compound, space group, system, theory, remark, result
YAG (yttrium aluminium garnet), No. 230, phosphorus interstitial defect, HSE06, a lower state may be missing; the guest may have taken a host atom's site; this method missed its lab check, lowest stable charge -3 e
YNiGa, Pnma, "r2SCAN structure, axes b < a < c", LAK, -, mean Fermi velocity 4.06 ×10⁵ m/s